DFT results

| Crystal | Symmetry | Functional | Shear modulus of elasticity [GPa] | Modulus of elasticity [GPa] | Poisson ratio | ρ [g cm⁻³] | Bulk modulus (K) [GPa] | Universal elastic anisotropy (A_U) |
|---|---|---|---|---|---|---|---|---|
| HfMn3 | P3m1, trigonal | r2SCAN | 83.2 | 187 | 0.12 | 9.16 | 82.7 | 0.04 |